Calculations on a (001)-oriented FePt2 surface in I4_1/amd, no. 141 (5.7 Å film) with HISS yield a magnetic moment per atom of 1.45 Bohr magnetons per atom.

With r²SCAN, we obtain for In substituting for Si (site 5 of 5) in CaSi2O5 in P-1 (1 in 8) a total spin magnetic moment of the cell of 1 Bohr magnetons and a maximum site-projected spin moment of 0.523 Bohr magnetons.

Calculations on a (010) film of Cs4RuO4 (about 13 Å thick (on the ordered crystal's own axes), with S for the outermost O) with HSE yield an ionization potential (IP) of 2.47 eV.

With HSE, we obtain for neutral antisite tin on the platinum sublattice (next to 3 Pt and 3 Sn) in Ba2Pt4InSn in P-3m1, no. 164 (32-atom cell) a near-Fermi-level density of states (DOS, window half-width ≈ 0.4 eV) of 0.359 states/eV per atom.

With DFT-LDA, we obtain for a neutral titanium monovacancy (site 2 of 3) in Ti7MoC4 in R3m, no. 160 (24-atom cell) a near-Fermi-level density of states (DOS, window half-width ≈ 0.4 eV) of 0.607 states/eV per atom.

Calculations on a (100)-oriented ZrRhPdAl surface in I-4m2, no. 119 (4.1 Å film) with SCAN+rVV10 yield a vacuum work function of 3.64 eV.

Calculations on a vanadium-on-titanium substitution (next to 6 Al and 8 Ti) in Ti3Al2 in R-3m, no. 166 (1 in 21) with r²SCAN (remark: doubtful) yield a unit-cell parameter a of 4.481 angstrom, a cell length c of 14.18 angstrom, an average of the 14 shortest interatomic distances from the doping site of 2.942 angstrom and a relative change in volume per atom of -0.417 %.

With r²SCAN, we obtain for a tin-on-gallium substitution in L12 Fe3Ga (1 in 8) a near-Fermi-level density of states (DOS, window half-width ≈ 0.4 eV) of 0.453 states/eV per atom, a near-E_F spin polarization of -32.24 %, a total spin magnetic moment of the cell of 58.35 Bohr magnetons and a maximum site-projected spin moment of 2.603 Bohr magnetons.